Simulation summary

Q: What does PBEsol on HSE06 geometries give for a N_O center in bixbyite Y₂O₃ (charge +2, spin 1/2, about C1 symmetry, nucleus: Y with 6 O at 2.16 to 2.56 Å, 3.43 Å from the atom with the most spin, mean of 2 alike) (remark: the isotropic part lacks core polarization)?
A: The A_iso(⁸⁹Y) is -5.38 MHz and the ⁸⁹Y dipolar hyperfine coupling constant T (A∥ = A_iso + 2T) is -1.02 MHz.